First-principles data

- Sc2AlMoO6 (R3, No. 146): r2SCAN+U mean atomic spin moment of molybdenum including its induced spin density 3 Bohr magnetons
- CoNiAl2 (P4/mmm, No. 123): DFT-r2SCAN mean atomic spin moment of cobalt including its induced spin density 0.72 Bohr magnetons
- SrY2IrO6 (P21/c, No. 14): DFT-r2SCAN mean atomic spin moment of iridium including its induced spin density 1 Bohr magnetons
- Gadox (Gd2O2S): DFT-r2SCAN mean atomic spin moment of gadolinium including its induced spin density 7 Bohr magnetons
- ScTi2Al3 (Imma, No. 74): DFT-r2SCAN mean atomic spin moment of scandium including its induced spin density 0.29 Bohr magnetons
- Cs2KRuO4 (I-4, No. 82): DFT-r2SCAN mean atomic spin moment of ruthenium including its induced spin density 1 Bohr magnetons
- NaSr3RuO6 (R-3c): DFT-r2SCAN mean atomic spin moment of ruthenium including its induced spin density 3 Bohr magnetons
- KPbCo2Cl8 (R-3): DFT-r2SCAN mean atomic spin moment of cobalt including its induced spin density 3.49 Bohr magnetons
- NbF4 (I4/mmm, No. 139): r2SCAN+rVV10 mean atomic spin moment of niobium including its induced spin density 1 Bohr magnetons
- Ag2ZrF7 (C2/c, No. 15): DFT-r2SCAN mean atomic spin moment of silver including its induced spin density 0.50 Bohr magnetons
- PbMn(SO4)2 (P43212, No. 96): r2SCAN+U mean atomic spin moment of manganese including its induced spin density 5 Bohr magnetons
- ZrTi2ZnN (P4/mmm, No. 123): DFT-r2SCAN mean atomic spin moment of titanium including its induced spin density 0.48 Bohr magnetons